Simulation summary

formula & case & method & remark & absolute value of the change in the vacuum potential jump on dopant incorporation [eV] \\
\hline
a free-standing (-111) film of 6 cation layers cut from monoclinic (P21/c) ZrO2 & with 2 H2O taken up on each face, doped with 2 N for O and 1 O vacancy per 44 Å² cell, dopants in the middle layers & PBEsol on r²SCAN+rVV10 geometries & not checked against measurements; sensitive to the arrangement of H & 0.21 \\